| Crystal | Symmetry | Case | Method | Remark | Vacuum work function [eV] | measured |
|---|---|---|---|---|---|---|
| NiSi | Pmmn | (100) surface, 4.4 Å film | r2SCAN+rVV10 | - | 4.73 | NiSi (Pnma): work function = 4.84 eV (approximate value) |
| CoWP(0 1 0) | Pnma | 5.6 Å film | BLYP | - | 4.21 | - |
| FeCoNi(0 1 0) | Imm2 | 3.5 Å film | DFT-PBE | - | 4.20 | - |
| FeB-type titanium monoboride(0 0 1) | - | 9.1 Å film | revPBE | - | 3.17 | - |
| TiAl4(0 0 1) | Immm | 21.1 Å film | DFT-PBE | - | 4.64 | - |
| WMoN2(11-20) | P3m1 | 4.4 Å film | DFT-PBEsol | - | 3.83 | - |
| BaMg2Tl | Fm-3m | (110) surface, 5.4 Å film | DFT-PBEsol | - | 2.38 | - |
| CdMnTe2(10-10) | P-3m1 | 11.0 Å film | DFT-PBEsol | not the ground state | 4.90 | - |
| TiVGe2Si2(1 1 0) | F222 | 8.4 Å film | DFT-PBEsol | - | 4.17 | - |
| MoNi4 | I4/m | (110) surface, 4.1 Å film | DFT-PBEsol | - | 4.72 | - |
| VWSi4 | C2/m | (110) surface, 11.9 Å film | DFT-PBE | - | 4.94 | - |
| SrZn2Si2(0 1 0) | Imm2 | 4.4 Å film | DFT (LDA) | - | 4.07 | - |
| ThCoSi3(1 0 0) | I4mm | 6.2 Å film | DFT-PBEsol | - | 4.00 | - |
| zirconium monosilicide | - | slab cut parallel to the (010) plane, about 8 Å thick, with Al for the outermost Si | WC | - | 4.01 | - |
| zirconium pentatelluride | Cmcm | two-dimensional structure, 1 layer | rev-vdW-DF2 | - | 4.59 | - |
| TaMoC2(11-20) | P-6m2 | 7.4 Å film | DFT-PBEsol | - | 4.23 | - |